Simulation summary

At the PBEsol on r2SCAN+rVV10 geometries level, a freestanding HfO$_{2}$ thin film with (111) orientation and 5 cation layers derived from the R3 bulk structure (indexed on a 5.1 × 5.1 × 5.1 Å cell, with 2 H2O taken up on each face per 44 Å² cell, faces named by its polarization as cut) (remark: not checked against measurements; the film left that phase as it relaxed, and what it became depends on the search) shows a surface excess energy per unit area relative to the parent crystal and gaseous H$_{2}$O at 0 K, averaged over both sides of -0.018 J m-2 and an energy above the monoclinic bulk (space group P21/c), with H$_{2}$O referenced to the free molecule at 0 K of 187.5 meV per cation.
At the LDA on r2SCAN+rVV10 geometries level, an isolated slab with 6 metal-atom layers built from bulk ferroelectric Pca21 ZrO$_{2}$ in the (001) orientation (polar c axis, 1 O replaced by 2 F apiece on each surface per 27 Å² cell, faces labeled by the as-cut polarization) (remark: not checked against measurements; the film left that phase as it relaxed, and what it became depends on the search) shows a surface excess energy per unit area, averaged over the top and bottom surfaces and referenced to the crystal and free HF and H$_{2}$O at 0 K of -0.101 J m-2, a relative energy ΔE with the bulk m-phase (P21/c) and isolated HF and H$_{2}$O at 0 K as reference states of 12.1 meV per cation and an electron potential energy in vacuum outside the positive polar surface minus that outside the negative one of 0.00 eV.
At the PBEsol on r2SCAN+rVV10 geometries level, a free-standing (111) film of 5 cation layers cut from polar orthorhombic (Pca21) Hf0.5Zr0.5O2 (polar axis c, Hf and Zr in alternate planes, at -3% biaxial strain, bare, faces named by its polarization as cut) (remark: not checked against measurements; the film left that phase as it relaxed, and what it became depends on the search) shows a slab excess energy over the equally strained bulk, divided by the combined area of both faces of 1.065 J m-2, a total energy minus that of the strain-free bulk P21/c structure of 410.4 meV per cation and an electron potential energy in vacuum outside the positive polar surface minus that outside the negative one of 0.35 eV.